Calculated properties

r2SCAN meta-GGA gives a Ti substitutional on W (Ti_W) in tungsten diboride (WB2) (space group R-3m, rhombohedral) (12.5% Ti-doped) a lattice parameter a of 3.005 Å, a lattice parameter c of 20.98 Å, a mean dopant-site bond length (CN = 10) of 2.334 Å and a volumetric strain based on volume per atom of -0.167 %. GGA-PBEsol gives a Hf substitutional on Sc (Hf_Sc) (site 1 of 2) in YSc2N3 (space group Pmmn, orthorhombic) (on 1 of 8 sublattice sites) a substitution energy E_sub of -0.61 eV. GGA-PBEsol gives a neutral Zr vacancy (V_Zr) (site 1 of 2) in Zr2TiGeO8 (space group Imm2, orthorhombic) (periodic cell with 36 atoms) (remark: doubtful: the moment doesn't fit the electron count, so bands are partly filled on this k-mesh) a total spin magnetic moment of the cell of 3.269 Bohr magnetons and a maximum spin magnetic moment on a single atom of 0.911 Bohr magnetons. GGA-PBEsol gives a Hf substitutional on Nb (Hf_Nb) (site 3 of 4) in Ta2Nb4As3P3 (space group P1, triclinic) (on 1 of 16 sublattice sites) (remark: doubtful: it relaxed to a cell whose proportions differ from the given one's by over 8%) a substitution energy E_sub of -0.25 eV. TM gives Y substituting for Ca (site 2 of 2) in CaPd3Si2 (space group Imm2) (1 in 6) a density of states within about 0.4 eV of the Fermi energy of 0.394 states/eV per atom. r2SCAN meta-GGA predicts that a neutral Se vacancy (V_Se) (site 1 of 3) in Sc6SnSe5 (space group C2/m, monoclinic) (periodic cell with 36 atoms) has a mean outward displacement of first-shell atoms from the defect site of 0.043 Å and a largest displacement magnitude among host-lattice atoms of 0.075 Å. r2SCAN meta-GGA predicts that the (100) surface of SrLaNiO4 (space group I4mm) (3.8 Å film) has an EA of 3.84 eV. r2SCAN meta-GGA predicts that a Rh substitutional on Co (Rh_Co) (site 1 of 2) in RuCo4Cu9 (space group P-6m2, hexagonal) (25% Rh-doped) has a density of states within about 0.4 eV of the Fermi energy of 0.627 states/eV per atom, a spin polarization near the Fermi level of -29.67 %, a total spin magnetic moment of the cell of 6.452 Bohr magnetons and a maximum spin magnetic moment on a single atom of 1.903 Bohr magnetons. GGA-PBEsol gives a neutral Ga vacancy (6-fold site) in In3Ga3S8 (space group Imm2) (28-atom cell) a density of states within about 0.4 eV of the Fermi energy of 0.108 states/eV per atom. r2SCAN meta-GGA predicts that a neutral In antisite on the Ga site (In_Ga) (site 2 of 3) in InGa5Sb6 (space group R3, rhombohedral) (periodic cell with 24 atoms) has a computed gap between the highest occupied and lowest unoccupied levels of 0.117 eV. rVV10 predicts that NbWS2Se2 (space group C2/m) (remark: without LO-TO splitting) has an ω_max(Γ) of 367 cm⁻¹. HSE06 hybrid DFT gives a neutral W vacancy (V_W) (next to 3 S and 3 Te) in W2STe3 (space group Pmn21, orthorhombic) (24-atom host supercell, chemical potentials taken from the elemental phases) (remark: doubtful: it includes the strain energy of another functional's geometry) a formation enthalpy of 3.85 eV.